First-principles data

Formula & Theory & Remark & Thermochemical threshold at 0 K [eV] \\
\hline
reaction YCl$_3$(PH$_3$)(g) + e⁻ → YCl$_2$(PH$_3$)(g) + Cl⁻(g) & B2GP-PLYP-D3(BJ)//ωB97X-D3(BJ) & not checked against measurements & 2.32 \\
gas-phase dissociative electron attachment e⁻ + InH(OMe)2 → In(OMe)2 + H⁻ & ωB97M-V//ωB97X-D3(BJ) & not checked against measurements & 2.16 \\
gas-phase dissociative ionization e⁻ + ZrF(NMe2) → Zr(NMe2) + F⁺ + 2 e⁻ & PBE0-D3(BJ)//ωB97X-D3(BJ) & not checked against measurements; a ground state's spin is unsure & 24.19 \\
gas-phase negative-ion formation process FeCl + e⁻ → Cl + Fe⁻ & PBE0-D3(BJ)//ωB97X-D3(BJ) & not checked against measurements; a ground state's spin is unsure & 3.45 \\
gas-phase ion-pair formation e⁻ + PH(iPr) → P(iPr)⁺ (rearranged) + H⁻ + e⁻ & ωB97M-V//ωB97X-D3(BJ) & not checked against measurements & 10.31 \\
gas-phase dissociative ionization e⁻ + Zn(NEtMe) → Zn + NEtMe⁺ (rearranged) + 2 e⁻ & B2GP-PLYP-D3(BJ)//ωB97X-D3(BJ) & not checked against measurements & 5.62 \\
dissociative electron capture by Cu(PF$_3$) in the gas phase to form Cu⁻ and PF$_3$ & ωB97M-V//ωB97X-D3(BJ) & not checked against measurements & -0.84 \\
gas-phase dissociative electron attachment e⁻ + Mo(NtBu)H2 → Mo(NtBu)H⁻ + H & ωB97M-V//ωB97X-D3(BJ) & not checked against measurements; a ground state's spin is unsure & 1.94 \\